| compound | space group | case | method | remark | result |
|---|---|---|---|---|---|
| YNi2B2C | I4/mmm, #139 | Au_Ni, 10% Au doping | PBE | - | density of states within about 0.4 eV of the Fermi level 0.427 states/eV per atom |
| Mn-Ga compound MnGa4 | Im-3m, #229 | Mn_i (q = 0), 30-site supercell | PBE | - | density of states within about 0.4 eV of the Fermi level 0.428 states/eV per atom; spin polarisation near the Fermi level -23.28 %; net spin moment of the cell 1.311 μB; largest spin moment on one atom 1.387 μB |
| PdAs2 | Pa-3 | Au substituting for Pd, 1 in 8 | optB88-vdW | - | density of states within about 0.4 eV of the Fermi level 0.302 states/eV per atom |
| Co2PtPdSi2 | P-4m2 | Zn substituting for Pd, 1 in 4 | SCAN | - | density of states within about 0.4 eV of the Fermi level 0.378 states/eV per atom |
| anatase IrO2 | - | Ir_i (q = 0), 30-site supercell | r2SCAN+D3(BJ)-ATM | - | density of states within about 0.4 eV of the Fermi level 0.421 states/eV per atom |
| NbWMo2S8 (niobium tungsten molybdenum sulfide) | Pmm2, #25 | - | LDA | doubtful | density of states within about 0.4 eV of the Fermi level 0.233 states/eV per atom |
| BeGeCTe | I2_12_12_1, #24 | (010) biaxial strain ε∥ = +3%, ordered-cell indexing | LDA | doubtful: the average over energy may be far from the value at the Fermi level itself, and can even change the other way | density of states within about 0.4 eV of the Fermi level 0.190 states/eV per atom |
| ThSiS | I4/mmm, #139 | V_Si (q = 0), 30-site supercell | r2SCAN | - | density of states within about 0.4 eV of the Fermi level 0.244 states/eV per atom |